adsorbed Cu monomer on a pseudomorphic Re double layer on Ru(0001) by r2SCAN+rVV10 (remark: the added element's arrangement is assumed) → shortest adatom–Re bond length at the saddle point of the hop with the lowest activation energy 2.47 angstrom, adatom height at the transition state of the easiest hop, relative to the clean surface's outermost atom 2.06 angstrom, Bader charge at the transition state of the lowest-barrier hop 0.03 e, absolute value of the Hirshfeld-projected spin moment on the adatom, easiest-hop TS 0.00 μ_B